Simulation summary

| compound | symmetry | case | theory | remark | ²⁹Si isotropic hyperfine coupling constant [MHz] | anisotropic ²⁹Si hyperfine constant b (A∥ = a + 2b) [MHz] |
|---|---|---|---|---|---|---|
| diamond cubic Si | Fd-3m | Sn on Si's site next to Te on Si's site, charge +1, spin 1/2, about C3v symmetry, nucleus: Si with 4 Si at 2.35 to 2.36 Å, 4.49 Å from the atom with the most spin, mean of 3 alike | r2SCAN on HSE06 geometries | probably depends on the cell's size; the isotropic part lacks core polarization | -13.4 | -0.15 |
| 4H-carborundum | - | Mg at the Si position next to vanadium at the Si position, 4H polytype, charge 0, spin 1/2, on the hexagonal site of Si and the quasi-cubic site of Si, about C1 symmetry, nucleus: Si with 4 C at 1.86 to 1.89 Å, 1.86 Å from the atom with the most spin | HSE06 | the isotropic part lacks core polarization | 25.3 | 0.27 |
| zinc-blende Si0.5Ge0.5 | - | P_Ge-O_i pair, an ordered alloy, charge 0, spin 1/2, about Cs symmetry, nucleus: Si with 4 Ge at 2.40 to 2.41 Å, 5.99 Å from the atom with the most spin, mean of 2 alike | r2SCAN on HSE06 geometries | this charge is never the stable one; probably depends on the cell's size; sensitive to the k-mesh; the isotropic part lacks core polarization | -21.7 | -1.04 |
| monoclinic hafnium dioxide | P2_1/c | Si_Hf-Zr_Hf pair, charge +1, spin 1/2, about C1 symmetry, nucleus: Si with 5 O at 1.70 to 1.89 Å, part of the defect, 2.76 Å from the atom with the most spin | HSE06 | the isotropic part lacks core polarization | 16.1 | -0.50 |
| quartz (silicon dioxide) | P3_221 | Mg_Si-Sn_Si pair, charge -1, spin 1/2, about C1 symmetry, nucleus: Si with 4 O at 1.60 to 1.62 Å, 4.62 Å from the atom with the most spin | DD-PBE0 on HSE06 geometries | HSE06, which gave the structure, may spread the hole too far; the isotropic part lacks core polarization | 1.01 | -0.08 |
| wurtzite aluminium nitride | P6_3mc | Hf_Al-Si_Al pair, charge -1, spin 1/2, about Cs symmetry, nucleus: Si with 3 N at 1.85 to 1.87 Å and 1 Hf at 2.58 Å, part of the defect, 2.58 Å from the atom with the most spin | HSE06 | the isotropic part lacks core polarization | 126 | -10.8 |
| beta-trisilicon tetranitride | - | Hg_Si, charge +1, spin 3/2, about C1 symmetry, nucleus: Si with 4 N at 1.71 to 1.74 Å, 1.74 Å from the atom with the most spin, the higher in isotropic coupling's size of 2 such | PBEsol on HSE06 geometries | the ground state is unsure; the isotropic part lacks core polarization | 6.42 | -0.24 |
| tetragonal zirconium orthosilicate | I4_1/amd | F_O, charge 0, spin 1/2, about Cs symmetry, nucleus: Si with 4 O at 1.62 to 1.63 Å, 3.54 Å from the atom with the most spin | PBEsol on HSE06 geometries | this charge is never the stable one; the isotropic part lacks core polarization | -9.23 | -0.68 |